Calculated properties

hollandite KIr4O8 [I4/m, tetragonal] | GGA-PBE (remark: doubtful) | near-Fermi-level density of states (DOS, window half-width ≈ 0.4 eV): 0.538 states/eV per atom